* substrate-free 1L 2H-MoSe2 with one Sb adatom: hybrid DFT (HSE06) (remark: not checked against measurements) neutral defect formation energy relative to bulk Sb 2.45 eV
* free-standing 2H-WSe2 monolayer with Fe at the Se site: hybrid DFT (HSE06) (remark: a hybrid suits the metal reservoir poorly; a lower bound, as the guest's own compounds aren't counted; not checked against measurements) energy of formation when neutral, tungsten-rich, taking iron from its bcc crystal 2.53 eV, energy of formation when neutral, selenium-rich, taking iron from its bcc crystal 3.51 eV
* (OH)_S defect in isolated 1L 1T-SnS2: r2SCAN+rVV10 (remark: depends on the cell's size; not checked against measurements) formation energy when neutral (from O2 gas, H2 gas and α-S) -1.60 eV
* interstitial Ti inside the layer of free-standing monolayer InSe: rev-vdW-DF2 (remark: the same atoms are lower as another defect; not checked against measurements) E_f (q = 0) vs. hcp Ti 1.72 eV